Computed values

With PBEsol, we obtain for a (0 0 1) slab of MoTa₂ (P4/nmm, tetragonal) (9.8 Å thick film) a surface energy per unit area of 3.21 J/m².

With vdW-DF3-opt2, we obtain for the (11-20) surface of BaPtZnIn (R3m) (9.0 Å film) (remark: doubtful: it includes the strain energy of another functional's geometry) a surface energy per unit area of 0.78 J/m².

Calculations on a (112̄0) slab of CSSc₂ (P6₃/mmc, hexagonal) (5.1 Å thick film) with N12 (remark: doubtful: it includes the strain energy of another functional's geometry) yield a surface energy per unit area of 1.79 J/m².

Calculations on a (0 0 1) slab of Al₈In (I4/mmm, tetragonal) (6.0 Å thick film) with PBEsol yield a surface energy per unit area of 0.99 J/m².